Calculations on MoCr₂Si₆ (C222, #21) (+1% (010) biaxial strain) with GGA-PBEsol yield a V/N of 12.4 Å³/atom.